Formula	Space group	System	Theory	Result
Nd-Co-Ga compound NdCo3Ga2	Cmmm	-	r2SCAN	elastic shear modulus 60 GPa; E-modulus 152 GPa
Cs-Pd-Pb compound Cs3PdPb4	Pmmn	(100) facet	r2SCAN	work function φ 2.65 eV
AlPO4	I-42m	-	DD-r2SCANH	DD-r²SCANH direct–fundamental gap difference E_g,dir − E_g 0.85 eV
B3AsO6	R3	-	r2SCAN	bulk modulus B_0 28 GPa
Ta-V-Ru compound TaVRu2	Fm-3m	-	r2SCAN	maximum on-site magnetic moment 1.56 μB; μ_0M_s 0.00 T; spin polarization ratio at the Fermi energy (absolute value) 0.00 %; energetic preference for ferromagnetism over the lowest-lying alternative ordering -122 meV per magnetic atom
cerium europium erbium nitride (Ce3EuErN5)	C2/m	-	r2SCAN	atomic volume 15.9 Å3/atom
scandium titanium nitride (ScTiN2)	P4/mmm	-	r2SCAN	atomic volume 10.3 Å3/atom
lanthanum yttrium magnesium oxide (LaYMgO4)	P21/c	-	r2SCAN+rVV10	magnetic moment per atom 0.00 μ_B/atom
yttrium iridium oxide (YIrO4)	P21/c	-	r2SCAN	maximum on-site magnetic moment 0.71 μB; μ_0M_s 0.00 T; energetic preference for ferromagnetism over the lowest-lying alternative ordering -41 meV per magnetic atom
Ti-Au-Ga compound Ti2AuGa	Cmcm	-	r2SCAN	ΔE_f -0.52 eV atom⁻¹
Ba2Sb2Te5	Pbam	-	r2SCAN	computed band-gap energy 0.00 eV
MgCN2	Pnma	-	HSE06	computed band-gap energy 5.72 eV
K2Ba2SCl4	Pm	-	r2SCAN	atomic volume 32.1 Å3/atom
Y2TaS5	P-1	-	r2SCAN+rVV10	ΔE_f -1.91 eV atom⁻¹
sodium cadmium sulfide (Na2Cd12S15)	P1	-	r2SCAN+rVV10	atomic volume 24.3 Å3/atom
CsK2Mg4Ga4(NO)F24·H2O	P1	-	r2SCAN	crystallographic density D_x 3.32 g cm⁻³; cohesive energy of the solid 4.34 eV atom⁻¹
YPtCrO5	P212121	-	r2SCAN+U	atomic volume 10.9 Å3/atom
potassium thallium gallium oxide (K2TlGaO4)	I-4	(100) facet	r2SCAN	γ_surf 0.78 J m-2
cubic PbTiO3	-	-	r2SCAN	magnetic moment per atom 0.00 μ_B/atom
copper manganese titanium oxide (Cu2MnTiO6)	Ibca	-	r2SCAN+U	maximum on-site magnetic moment 2.68 μB; μ_0M_s 0.00 T; energetic preference for ferromagnetism over the lowest-lying alternative ordering -44 meV per magnetic atom
lanthanum hafnium nitride (La3Hf2N5)	I4/mmm	-	r2SCAN	magnetic moment per atom 0.00 μ_B/atom
tantalum telluride (Ta3Te)	C2/m	(001) facet	r2SCAN	work function φ 4.66 eV
Sc2SnO5	C2/c	no spin	r2SCAN+rVV10	crystallographic density D_x 4.94 g cm⁻³; cohesive energy of the solid 6.41 eV atom⁻¹
iridium vanadium oxide (IrV2O7)	P21/m	-	r2SCAN+rVV10	atomic volume 11.2 Å3/atom
sodium copper manganese selenide (NaCuMn3Se4)	P-43m	-	r2SCAN	ΔE_f -0.86 eV atom⁻¹
mercury thorium selenide (HgThSe4)	C2/m	-	r2SCAN+rVV10	crystallographic density D_x 7.29 g cm⁻³; cohesive energy of the solid 4.06 eV atom⁻¹
tin iridium sulfide (SnIrS4)	P21/m	-	r2SCAN+rVV10	magnetic moment per atom 0.00 μ_B/atom
iron hafnium oxide (Fe2HfO5)	Cmcm	-	r2SCAN	computed band-gap energy 1.81 eV
MgRu2Te5	Cmc21	-	r2SCAN+rVV10	ΔE_f -0.51 eV atom⁻¹
ZrAs2Se5	P-1	-	r2SCAN+rVV10	computed minimum direct band gap 0.61 eV
zirconium aluminum carbide (Zr5Al3C2)	Pmma	-	r2SCAN	atomic volume 17.3 Å3/atom
TiMn4Co8Si3	Pm-3m	-	r2SCAN	magnetic moment per atom 1.25 μ_B/atom